{"compound": "Co-Ag compound Co3Ag", "space_group": "#187", "system": "Au_Ag center, 1-in-9 replacement", "method": "r2SCAN+rVV10", "spin polarization near the Fermi level [%]": -67.47}
{"compound": "Ti2In5", "system": "(100) film, about 10 Å thick, with Cd for the outermost In", "method": "HSE06", "spin polarization near the Fermi level [%]": -22.76, "largest atomic spin magnetic moment [μB]": 1.584}
{"compound": "normal spinel Al2NiO4", "system": "Ge_Al center, 1-in-16 replacement", "method": "r2SCAN", "remark": "doubtful: the run may have ended in a false, metastable or unconverged electronic or spin state", "spin polarization near the Fermi level [%]": -100}
{"compound": "Pd-In compound Pd2In3", "space_group": "#164", "system": "Fe_Pd center, 1-in-12 replacement", "method": "PBEsol", "spin polarization near the Fermi level [%]": -12.21, "total magnetization of the cell [μB]": 1.711, "largest atomic spin magnetic moment [μB]": 1.842}
{"compound": "Rh-Cu compound RhCu2", "space_group": "#164", "system": "Fe_Rh center, 1-in-9 replacement", "method": "r2SCAN+rVV10", "remark": "doubtful", "spin polarization near the Fermi level [%]": -13.85, "total magnetization of the cell [μB]": 4.367}
{"compound": "hafnium zirconium vanadium nitride HfZrVN3", "space_group": "#44", "system": "(010) facet, t_film = 8.9 Å", "method": "r2SCAN", "remark": "doubtful", "spin polarization near the Fermi level [%]": 0.06}
{"compound": "ytterbium iron germanide YbFe4Ge2", "space_group": "#136", "system": "(001) facet, t_film = 9.4 Å", "method": "PBEsol", "spin polarization near the Fermi level [%]": -42.15, "largest atomic spin magnetic moment [μB]": 2.224}
{"compound": "Co-Ag-Cu compound Co3AgCu2", "space_group": "#156", "system": "(11-20) facet, t_film = 3.8 Å", "method": "PBEsol", "remark": "doubtful", "spin polarization near the Fermi level [%]": -60.47}